Simulation summary

Ta2N (P-31m, no. 162), Ar hopping between interstitial positions by PBEsol on rescaled r²SCAN geometries (remark: not checked against measurements; the lowest interstitial has a host atom off its site, which may take a high barrier to reach; in the undisturbed crystal it would dissolve less, bind to vacancies more strongly and perhaps move faster; the small cell strains the saddle, raising its energy) => 3D migration energy barrier Em without zero-point correction 1.38 eV, 3D diffusion barrier with r2SCAN zero-point correction 1.38 eV
AuAl2 (Fm-3m), Ar migration by the interstitial mechanism, on the way Ar takes a site of Al and pushes that atom out by r²SCAN+rVV10 on rescaled r²SCAN geometries (remark: not checked against measurements) => 3D migration energy barrier Em without zero-point correction 0.46 eV, 3D diffusion barrier with r2SCAN zero-point correction 0.44 eV
Ta2AlC (P63/mmc, no. 194), N hopping between interstitial positions by r²SCAN+rVV10 on rescaled r²SCAN geometries (remark: not checked against measurements) => 3D migration energy barrier Em without zero-point correction 6.57 eV, 3D diffusion barrier with r2SCAN zero-point correction 6.56 eV
MoN (Pnma, no. 62), Br hopping between interstitial positions, stable configuration: substitutional Br on the N sublattice plus the ejected N atom by r²SCAN (remark: not checked against measurements; the small cell strains the interstitial, raising its energy; the small cell strains the saddle, raising its energy; one hop wasn't confirmed by a DFT saddle, so a barrier may be higher; a lower path may have been missed) => 3D migration energy barrier Em without zero-point correction 5.00 eV, ZPE-corrected migration barrier for 3D diffusion 4.98 eV
NbC (Fm-3m, no. 225), F hopping between interstitial positions, stable configuration: substitutional F on the C sublattice plus the ejected C atom by r²SCAN (remark: not checked against measurements) => 3D migration energy barrier Em without zero-point correction 2.11 eV, ZPE-corrected migration barrier for 3D diffusion 2.12 eV
Fe (Im-3m, no. 229), B hopping between interstitial positions, ferromagnetic state by PBEsol on rescaled RPBE geometries (remark: the same calculation in RPBE missed its lab check on diffusivities) => 3D migration energy barrier Em without zero-point correction 0.62 eV, 3D diffusion barrier with RPBE zero-point correction 0.58 eV
Ti2AlN (P63/mmc, no. 194), C hopping between interstitial positions, stable configuration: substitutional C on the N sublattice plus the ejected N atom by RPBE on rescaled r²SCAN geometries (remark: not checked against measurements; the lowest interstitial has a host atom off its site, which may take a high barrier to reach; in the undisturbed crystal it would dissolve less, bind to vacancies more strongly and perhaps move faster; reaching this path from the most stable site may cost more) => 3D migration energy barrier Em without zero-point correction 4.32 eV, 3D diffusion barrier with r2SCAN zero-point correction 4.29 eV
HfN (Fm-3m, no. 225), He hopping between interstitial positions by RPBE on rescaled r²SCAN geometries (remark: not checked against measurements) => 3D migration energy barrier Em without zero-point correction 0.99 eV, 3D diffusion barrier with r2SCAN zero-point correction 0.97 eV
CoTi (Pm-3m, no. 221), C hopping between interstitial positions by RPBE on rescaled r²SCAN geometries (remark: not checked against measurements; run without spin, though r2SCAN and PBEsol would make the crystal ferromagnetic; the whole cell distorts at a saddle, so it may depend much on the cell's size; reaching this path from the most stable site may cost more) => 3D migration energy barrier Em without zero-point correction 1.81 eV, 3D diffusion barrier with r2SCAN zero-point correction 1.76 eV
Ni2Si (Pnma, no. 62), Ar hopping between interstitial positions, stable configuration: substitutional Ar on the Si sublattice plus the ejected Si atom by r²SCAN (remark: not checked against measurements; the whole cell distorts with the interstitial, so it may depend much on the cell's size; the small cell strains the interstitial, raising its energy; the small cell strains the saddle, raising its energy; one hop wasn't confirmed by a DFT saddle, so a barrier may be higher; a lower path may have been missed; reaching this path from the most stable site may cost more) => 3D migration energy barrier Em without zero-point correction 1.08 eV, ZPE-corrected migration barrier for 3D diffusion 1.06 eV
VSi2 (P6222, no. 180), He hopping between interstitial positions by r²SCAN+rVV10 on rescaled r²SCAN geometries (remark: not checked against measurements; reaching this path from the most stable site may cost more) => 3D migration energy barrier Em without zero-point correction 0.36 eV, 3D diffusion barrier with r2SCAN zero-point correction 0.34 eV
RhAl (Pm-3m, no. 221), P hopping between interstitial positions by RPBE on rescaled r²SCAN geometries (remark: not checked against measurements; the small cell strains the interstitial, raising its energy; the small cell strains the saddle, raising its energy) => 3D migration energy barrier Em without zero-point correction 0.55 eV, 3D diffusion barrier with r2SCAN zero-point correction 0.53 eV
HfB2 (P6/mmm, no. 191), N hopping between interstitial positions by RPBE on rescaled r²SCAN geometries (remark: not checked against measurements; a lower path may have been missed) => 3D migration energy barrier Em without zero-point correction 1.39 eV, 3D diffusion barrier with r2SCAN zero-point correction 1.37 eV
IrAl (Pm-3m), Ar migration by the interstitial mechanism by PBEsol on rescaled r²SCAN geometries (remark: not checked against measurements; the real crystal is probably full of vacancies, unlike this ideal one; the small cell strains the interstitial, raising its energy; the small cell strains the saddle, raising its energy) => 3D migration energy barrier Em without zero-point correction 0.40 eV, 3D diffusion barrier with r2SCAN zero-point correction 0.38 eV
NbAl3 (I4/mmm, no. 139), P hopping between interstitial positions by RPBE on rescaled r²SCAN geometries (remark: not checked against measurements) => 3D migration energy barrier Em without zero-point correction 0.81 eV, 3D diffusion barrier with r2SCAN zero-point correction 0.79 eV
TaN (P-62m, no. 189), He hopping between interstitial positions by PBEsol on rescaled r²SCAN geometries (remark: not checked against measurements) => 3D migration energy barrier Em without zero-point correction 2.71 eV, 3D diffusion barrier with r2SCAN zero-point correction 2.67 eV